With hybrid DFT (HSE06), we obtain for vanadium substituting for Ge in GeSiS3 in P2_1/c a (+1/0) charge transition level above the VBM of 0.63 eV, a (+1/0) charge transition level below the CBM of 2.27 eV, a (0/-2) charge transition level above the VBM of 2.41 eV and a (0/-2) charge transition level below the CBM of 0.49 eV.
With r2SCAN+rVV10 with HSE06 band edges, we obtain for I_Te in TiGeTe6 in C2/m (site 4i at 0.35 0 0.98) a (+1/0) charge transition level above the VBM of 0.56 eV, a (+1/0) charge transition level below the CBM of 0.00 eV, a (0/-1) charge transition level above the VBM of 0.56 eV and a (0/-1) charge transition level below the CBM of 0.00 eV.
Calculations on V_S in Cu2AlBS4 in I-4 with DD-RSH-CAM yield a (+2/0) charge transition level above the VBM of 1.04 eV, a (+2/0) charge transition level below the CBM of 2.53 eV, a (0/-1) charge transition level above the VBM of 2.69 eV, a (0/-1) charge transition level below the CBM of 0.88 eV, a (-1/-2) charge transition level above the VBM of 3.39 eV and a (-1/-2) charge transition level below the CBM of 0.18 eV.
Calculations on O on As's site in Ca4As3 in Pbam (site 4g at 0.14 0.86 0) with DD-RSH-CAM (remark: further charges may be stable) yield a (+1/0) charge transition level above the VBM of 1.15 eV and a (+1/0) charge transition level below the CBM of 0.09 eV.
Calculations on S_W in WMoS4 in P-6m2 with DD-RSH-CAM yield a (0/-1) charge transition level above the VBM of 1.01 eV and a (0/-1) charge transition level below the CBM of 0.41 eV.
With r2SCAN+rVV10 with HSE06 band edges, we obtain for Se_Tl in TlDySe2 in R-3m (remark: further charges may be stable; 4f levels left out) a (0/-1) charge transition level above the VBM of 0.01 eV, a (0/-1) charge transition level below the CBM of 1.69 eV, a (-1/-3) charge transition level above the VBM of 1.00 eV and a (-1/-3) charge transition level below the CBM of 0.70 eV.
With PBE0, we obtain for P_Si–Ti_Hf in hafnon (hafnium silicate) a (+1/0) charge transition level above the VBM of 3.74 eV, a (0/-1) charge transition level above the VBM of 6.30 eV, a (-1/-2) charge transition level above the VBM of 6.36 eV and a (-2/-3) charge transition level above the VBM of 6.81 eV.
Calculations on O_i in aragonite (calcium carbonate) with hybrid DFT (HSE06) yield a (+1/0) charge transition level above the VBM of 0.63 eV, a (+1/0) charge transition level below the CBM of 5.58 eV, a (0/-2) charge transition level above the VBM of 3.22 eV and a (0/-2) charge transition level below the CBM of 3.00 eV.
Calculations on N_O–V_Zn in wurtzite zinc oxide with hybrid DFT (HSE06) (remark: N_O–v_Zn can rearrange into a lower defect) yield a (+1/-2) charge transition level above the VBM of 1.83 eV and a (+1/-2) charge transition level below the CBM of 0.70 eV.
Calculations on S vacancy in orthorhombic GeS in Pnma with r2SCAN+rVV10 with HSE06 band edges (remark: further charges may be stable) yield a (-1/-2) charge transition level above the VBM of 1.16 eV and a (-1/-2) charge transition level below the CBM of 0.53 eV.
Calculations on Cu_i in indium fluoride in R-3c with hybrid DFT (HSE06) (remark: further charges may be stable) yield a (+3/+2) charge transition level above the VBM of 0.08 eV, a (+3/+2) charge transition level below the CBM of 6.38 eV, a (+2/+1) charge transition level above the VBM of 3.75 eV and a (+2/+1) charge transition level below the CBM of 2.70 eV.
With PBE0, we obtain for S_O–V_Hf in baddeleyite-type hafnium oxide (remark: S_O–v_Hf(0) can rearrange into a lower defect; S_O–v_Hf can rearrange into a lower defect) a (0/-2) charge transition level above the VBM of 3.70 eV.
With hybrid DFT (HSE06), we obtain for Cl_O in ZrSi2O6 in C2/c (site 8f at 0.14 0.26 0.21) (remark: further charges may be stable) a (+1/0) charge transition level above the VBM of 5.24 eV, a (+1/0) charge transition level below the CBM of 1.54 eV, a (0/-1) charge transition level above the VBM of 5.63 eV and a (0/-1) charge transition level below the CBM of 1.16 eV.
With r2SCAN with HSE06 band edges, we obtain for Ge_P in Mg3Si6P8 in P4_332 (site 8c at 0.35 0.35 0.35) a (+1/0) charge transition level above the VBM of 0.18 eV, a (+1/0) charge transition level below the CBM of 2.51 eV, a (0/-1) charge transition level above the VBM of 0.68 eV and a (0/-1) charge transition level below the CBM of 2.01 eV.
Calculations on S_N in MgHfN2 in I4_1/amd with hybrid DFT (HSE06) yield a (+1/0) charge transition level above the VBM of 1.78 eV and a (+1/0) charge transition level below the CBM of 0.00 eV.
Calculations on interstitial H in chalcopyrite CuGaS2 in I-42d with DD-RSH-CAM yield a (+1/-1) charge transition level above the VBM of 1.76 eV and a (+1/-1) charge transition level below the CBM of 1.00 eV.